formula; space group; case; method; remark; result
Pb2HfZrO6; #148; -; r2SCAN; -; V/N 14.0 A^3/atom
Sn4GeSSe9; #1; neutral interstitial S, 30-atom supercell, referenced to the pure elements; MACE-MPA-0+D3(BJ) (machine-learned potential); -; formation energy E_f 0.99 eV
monoclinic indium vanadate; #12; Ti-on-In substitution (site 2 of 2), substituted fraction x = 1/4; HSE06; -; "calculated max. energy gap near EF 2.042 eV; calculated highest occupied to lowest unoccupied eigenvalue gap 2.042 eV; total magnetization of the cell 1 μB; largest atomic spin magnetic moment 0.741 μB"
Ti2Nb2CN3(110) slab; #99; thickness t = 10.8 Å; PBEsol; -; electronic density of states near the Fermi level (within about 0.2 eV) 0.406 states/eV per atom
lead iron tantalate; #87; -; r2SCAN; "not the ground state; doubtful"; hole eff. mass (directional harmonic avg.) 0.748 m₀
palladium triphosphide; #204; Se-on-P substitution, substituted fraction x = 1/24; r2SCAN; -; electronic density of states near the Fermi level (within about 0.4 eV) 0.373 states/eV per atom
AgSe2NbO7; #63; Te-on-Se substitution, substituted fraction x = 1/8; r2SCAN+D3(BJ); -; substitutional energy -0.83 eV
CdSnAsSb(010) slab; #9; thickness t = 9.0 Å; HSEsol; doubtful: it includes the strain energy of another functional's geometry; surface formation energy 0.52 J/m²
KNaZnSe2(001) slab; #15; thickness t = 10.8 Å; HSE06; -; "average nearest-neighbor distance ⟨dNN⟩ 2.670 Å; film thickness measured between the outermost atomic centers 9.134 Å; minimum interatomic distance 2.311 Å"
UCu2As2(11-20) slab; #164; thickness t = 4.0 Å; PBEsol; -; magnetization M 0.41 μB per atom
Na2NiVF7; #74; neutral Na vacancy (site 1 of 2), calculated in a cell of 44 atoms; PBEsol; "not the ground state; doubtful"; calculated max. energy gap near EF 0.615 eV
Sc2SiTe; #166; P-on-Si substitution, substituted fraction x = 1/7; OFR2; doubtful: it includes the strain energy of another functional's geometry; substitutional energy -2.08 eV
CaMg5La4; #123; -; SevenNet-l3i5 (machine-learned potential); -; compression modulus 34 GPa
barium zinc pyrophosphate; #2; Sb-on-Zn substitution, substituted fraction x = 1/4; HSE06; -; "calculated max. energy gap near EF 2.311 eV; calculated highest occupied to lowest unoccupied eigenvalue gap 2.311 eV; total magnetization of the cell 1 μB; largest atomic spin magnetic moment 0.240 μB"
Ir4Si5; #11; -; MS-B86bl; -; electronic density of states near the Fermi level (within about 0.4 eV) 0.179 states/eV per atom
Hf2TiGe2; #127; -; SevenNet-l3i5 (machine-learned potential); without LO-TO splitting; top zone-centre optical mode 260 cm⁻¹
ZnAl2SeTe3; P1; -; PBEsol; -; "lattice parameter a 5.870 Å; lattice parameter b 5.873 Å; lattice parameter c 7.070 Å; ρ_calc 4.856 g/cm3; average nearest-neighbor distance ⟨dNN⟩ 2.522 Å; avg. distance from Al to its 4 NNs 2.580 Å"
Y3GeTe2; Immm; neutral Y vacancy (site 2 of 2), 30-atom cell, from the pure elements; PBEsol; -; formation energy E_f 2.89 eV
Ag2Zn3Al2; #12; Ga-on-Al substitution, substituted fraction x = 1/8; PBEsol+D3(BJ); doubtful: it includes the strain energy of another functional's geometry; substitutional energy 0.00 eV
orthorhombic MgSiN2; Pna21; Se substituting for N (site 2 of 2), 6.25% Se; HLE17; -; "total magnetization of the cell 0.997 μB; largest atomic spin magnetic moment 0.170 μB"
InGa5Al2N8; #115; Si-on-N substitution (next to 1 Al and 3 Ga), substituted fraction x = 1/16; HSE06; -; substitutional energy 5.61 eV
Cs2K2HgAs2; #166; -; PBE0; -; "calculated max. energy gap near EF 1.904 eV; calculated highest occupied to lowest unoccupied eigenvalue gap 1.904 eV"
Pt3TaTeSe7; Pm; -; r2SCAN+D3(BJ); -; ΔEf -0.50 eV per atom
W2B2C; #44; -; r2SCAN; doubtful: the cell and its end members may not have kept one structure; ΔE_mix vs. Imm2 W2B3 and Imm2 W2C3 272.2 meV per atom